Compound & Symmetry & Case & Functional & Result \\
\hline
hexagonal Sc$_4$GeC$_2$Sb & P$\bar{6}$m2, #187 & Sb-121 Mossbauer data & r2SCAN & antimony isomer shift referenced to InSb -0.82 mm/s; Sb Mössbauer quadrupole coupling constant e²qQ 15.68 mm/s; main component V$_{zz}$ of the EFG tensor at Sb -35.8 ×10²¹ V/m²; asymmetry parameter of the electric field gradient at Sb 0.00 \\
trigonal CoPtSbO$_6$ & P$\bar{3}$1c, #163 & Sb-121 Mossbauer data & r2SCAN & antimony isomer shift referenced to InSb 6.67 mm/s; Sb Mössbauer quadrupole coupling constant e²qQ -3.32 mm/s; main component V$_{zz}$ of the EFG tensor at Sb 7.57 ×10²¹ V/m²; asymmetry parameter of the electric field gradient at Sb 0.00 \\
orthorhombic Ag$_5$Sb & Amm2, #38 & Sb-121 Mossbauer data & r2SCAN & antimony isomer shift referenced to InSb -2.73 mm/s; Sb Mössbauer quadrupole coupling constant e²qQ -3.75 mm/s; main component V$_{zz}$ of the EFG tensor at Sb 8.56 ×10²¹ V/m²; asymmetry parameter of the electric field gradient at Sb 0.89 \\
tetragonal Ag$_4$SnSb & P4mm, #99 & Sb-121 Mossbauer data & r2SCAN & antimony isomer shift referenced to InSb -1.59 mm/s; Sb Mössbauer quadrupole coupling constant e²qQ 1.73 mm/s; main component V$_{zz}$ of the EFG tensor at Sb -3.96 ×10²¹ V/m²; asymmetry parameter of the electric field gradient at Sb 0.01 \\
tetragonal Nb$_2$Rh$_2$GaSb & I$\bar{4}$2d, #122 & Sb-121 Mossbauer data & r2SCAN & antimony isomer shift referenced to InSb 2.69 mm/s; Sb Mössbauer quadrupole coupling constant e²qQ -0.75 mm/s; main component V$_{zz}$ of the EFG tensor at Sb 1.72 ×10²¹ V/m²; asymmetry parameter of the electric field gradient at Sb 0.00 \\
La2Rh4Bi3Sb & P-4m2 & 121Sb Mössbauer spectrum & r2SCAN & antimony isomer shift referenced to InSb 1.16 mm/s; Sb Mössbauer quadrupole coupling constant e²qQ 5.03 mm/s; main component V$_{zz}$ of the EFG tensor at Sb -11.5 ×10²¹ V/m²; asymmetry parameter of the electric field gradient at Sb 0.00 \\
Rb2AuSbS4 & Pbcm & 121Sb Mössbauer spectrum & r2SCAN+rVV10 & antimony isomer shift referenced to InSb 2.46 mm/s; Sb Mössbauer quadrupole coupling constant e²qQ 3.48 mm/s; main component V$_{zz}$ of the EFG tensor at Sb -7.93 ×10²¹ V/m²; asymmetry parameter of the electric field gradient at Sb 0.44 \\
triclinic K$_2$CdSb(SH)S$_3$ & P$\bar{1}$, #2 & Sb-121 Mossbauer data & r2SCAN+rVV10 & antimony isomer shift referenced to InSb -2.92 mm/s; Sb Mössbauer quadrupole coupling constant e²qQ 12.21 mm/s; main component V$_{zz}$ of the EFG tensor at Sb -27.8 ×10²¹ V/m²; asymmetry parameter of the electric field gradient at Sb 0.04 \\
Mg14CoSb & P-6m2 & 121Sb Mössbauer spectrum & r2SCAN & antimony isomer shift referenced to InSb -1.04 mm/s \\
Sr3Ca2Sb3 & P63/mcm & 121Sb Mössbauer spectrum & r2SCAN+rVV10 & antimony isomer shift referenced to InSb 1.32 mm/s; Sb Mössbauer quadrupole coupling constant e²qQ 3.76 mm/s; main component V$_{zz}$ of the EFG tensor at Sb -8.57 ×10²¹ V/m²; asymmetry parameter of the electric field gradient at Sb 0.16 \\
orthorhombic Hf$_2$ZrSb & Cmcm, #63 & Sb-121 Mossbauer data & r2SCAN & antimony isomer shift referenced to InSb 2.40 mm/s; Sb Mössbauer quadrupole coupling constant e²qQ 1.43 mm/s; main component V$_{zz}$ of the EFG tensor at Sb -3.25 ×10²¹ V/m²; asymmetry parameter of the electric field gradient at Sb 0.02 \\
hexagonal Zr$_4$BiSbP$_2$ & P$\bar{6}$m2, #187 & Sb-121 Mossbauer data & r2SCAN & antimony isomer shift referenced to InSb 1.30 mm/s; Sb Mössbauer quadrupole coupling constant e²qQ 2.27 mm/s; main component V$_{zz}$ of the EFG tensor at Sb -5.17 ×10²¹ V/m²; asymmetry parameter of the electric field gradient at Sb 0.00 \\
orthorhombic Ca$_6$Au$_5$Sb & Immm, #71 & Sb-121 Mossbauer data & r2SCAN & antimony isomer shift referenced to InSb 0.75 mm/s; Sb Mössbauer quadrupole coupling constant e²qQ 1.23 mm/s; main component V$_{zz}$ of the EFG tensor at Sb -2.80 ×10²¹ V/m²; asymmetry parameter of the electric field gradient at Sb 0.17 \\
MnSbTe3 & Pnma & 121Sb Mössbauer spectrum & r2SCAN+rVV10 & antimony isomer shift referenced to InSb -5.06 mm/s; Sb Mössbauer quadrupole coupling constant e²qQ 4.98 mm/s; main component V$_{zz}$ of the EFG tensor at Sb -11.4 ×10²¹ V/m²; asymmetry parameter of the electric field gradient at Sb 0.40 \\
orthorhombic Ti$_8$MoSb$_2$ & Immm, #71 & Sb-121 Mossbauer data & r2SCAN & antimony isomer shift referenced to InSb 2.80 mm/s; Sb Mössbauer quadrupole coupling constant e²qQ -1.84 mm/s; main component V$_{zz}$ of the EFG tensor at Sb 4.19 ×10²¹ V/m²; asymmetry parameter of the electric field gradient at Sb 0.70 \\
hexagonal Y$_2$Rh$_3$Sb & P6$_3$/mmc, #194 & Sb-121 Mossbauer data & r2SCAN & antimony isomer shift referenced to InSb 2.66 mm/s; Sb Mössbauer quadrupole coupling constant e²qQ 1.04 mm/s; main component V$_{zz}$ of the EFG tensor at Sb -2.38 ×10²¹ V/m²; asymmetry parameter of the electric field gradient at Sb 0.00 \\
trigonal RhPd$_2$Sb$_6$ & P$\bar{3}$1m, #162 & Sb-121 Mossbauer data & r2SCAN & antimony isomer shift referenced to InSb -0.91 mm/s; Sb Mössbauer quadrupole coupling constant e²qQ -5.34 mm/s; main component V$_{zz}$ of the EFG tensor at Sb 12.2 ×10²¹ V/m²; asymmetry parameter of the electric field gradient at Sb 0.45 \\
monoclinic AuSbSe & Cm, #8 & Sb-121 Mossbauer data & r2SCAN+rVV10 & antimony isomer shift referenced to InSb -3.34 mm/s; Sb Mössbauer quadrupole coupling constant e²qQ -9.12 mm/s; main component V$_{zz}$ of the EFG tensor at Sb 20.8 ×10²¹ V/m²; asymmetry parameter of the electric field gradient at Sb 0.00 \\
Rb4AgAuSb2 & C2/m & 121Sb Mössbauer spectrum & r2SCAN+rVV10 & antimony isomer shift referenced to InSb 1.05 mm/s; Sb Mössbauer quadrupole coupling constant e²qQ 5.10 mm/s; main component V$_{zz}$ of the EFG tensor at Sb -11.6 ×10²¹ V/m²; asymmetry parameter of the electric field gradient at Sb 0.71 \\
cubic BaSrSb & F$\bar{4}$3m, #216 & Sb-121 Mossbauer data & r2SCAN+rVV10 & antimony isomer shift referenced to InSb 1.32 mm/s; Sb Mössbauer quadrupole coupling constant e²qQ 0.00 mm/s \\
tetragonal TlSnSbBr$_6$ & P4$_2$nm, #102 & Sb-121 Mossbauer data & r2SCAN+rVV10 & antimony isomer shift referenced to InSb -9.34 mm/s; Sb Mössbauer quadrupole coupling constant e²qQ 1.91 mm/s; main component V$_{zz}$ of the EFG tensor at Sb -4.35 ×10²¹ V/m²; asymmetry parameter of the electric field gradient at Sb 0.48 \\
TaSb2 & I4/mcm & 121Sb Mössbauer spectrum & r2SCAN & antimony isomer shift referenced to InSb 0.19 mm/s; Sb Mössbauer quadrupole coupling constant e²qQ -4.96 mm/s; main component V$_{zz}$ of the EFG tensor at Sb 11.3 ×10²¹ V/m²; asymmetry parameter of the electric field gradient at Sb 0.90 \\
hexagonal ordered HfSb$_{0.25}$As$_{0.5}$P$_{0.25}$ & P$\bar{6}$m2, #187 & Sb-121 Mossbauer data & r2SCAN & antimony isomer shift referenced to InSb 1.71 mm/s; Sb Mössbauer quadrupole coupling constant e²qQ 0.35 mm/s; main component V$_{zz}$ of the EFG tensor at Sb -0.79 ×10²¹ V/m²; asymmetry parameter of the electric field gradient at Sb 0.00 \\
orthorhombic Ni$_5$Pt$_6$Sb & Immm, #71 & Sb-121 Mossbauer data & r2SCAN & antimony isomer shift referenced to InSb 2.14 mm/s; Sb Mössbauer quadrupole coupling constant e²qQ -1.70 mm/s; main component V$_{zz}$ of the EFG tensor at Sb 3.87 ×10²¹ V/m²; asymmetry parameter of the electric field gradient at Sb 0.08 \\